K2Cu2SeS [C2/m] by hybrid DFT (HSE06) → crystallographic density Dx 3.749 g cm⁻³, mean nearest-neighbour (NN) spacing 2.657 Å, a 20.50 Å, unit-cell parameter b 4.099 Å, unit cell dimension c 7.111 Å, β (conventional cell) 110.3 degrees
TaV3CN3 [P4mm] by DFT-LDA → density of electronic states g(E) within roughly 0.2 eV on either side of the Fermi level 0.761 states/eV per atom
AgCuAsO4 [I-4], under +3% shear between [100] and [001] by hybrid DFT (HSE06) → calculated band gap 2.76 eV
TiMoNiAl [F-43m] by DFT-LDA → V/N 13.4 Å^3/atom
Cd2Si2Bi3Sb [C2] by r²SCAN50+SOC → V/N 31.3 Å^3/atom
TaVGa2 [Amm2], under biaxial strain of +0.8% in the (001) plane by DFT (PBEsol) → density of electronic states g(E) within roughly 0.2 eV on either side of the Fermi level 0.370 states/eV per atom, Fermi velocity averaged over the Fermi surface 3.426 10⁵ m/s, E_strained − E_unstrained 1.543 meV/atom, half-trace of the in-plane stress tensor (compression negative) 2.107 GPa
ZrSe2I2 [C2/m] by HSE06+D3 → calculated minimum direct energy gap 2.035 eV
SnPbGe4S2Te4 [Cm] by MACE-MPA-0 (machine-learned potential) → heat of formation -0.22 eV per atom